Ga2Zn2Mg (I4/mmm, No. 139)
functional: r²SCAN
cell volume per atom: 17.3 Å^3/atom